- reduced-density amorphous InGaZnO$_{4}$ (ρ = 5.24 g cm⁻³), O atom (bonded to 1 In, 1 Ga and 1 Zn; to 2 In and 1 Ga without the defect; 2.85 Å from the defect) at interstitial H (charge -1; as a hydroxyl; nearest metals Zn at 2.6 Å, In at 2.7 Å, In at 2.7 Å, Ga at 3.0 Å and Ga at 3.3 Å): DFT (r2SCAN) (remark: not checked against measurements; a learned potential made the glass; metals trap two of the electrons, and in HSE06 such forms are almost never as stable as charge +1; includes a lasting rearrangement of the glass; without the cell's charged background, about 0.2 eV higher per unit of positive charge; with the core hole its sign may differ) initial-state ΔBE(O 1s) vs. the O mean in the defect-free film -0.68 eV, O 1s binding energy shift without final-state effects, relative to the same atom in the absence of the defect -1.03 eV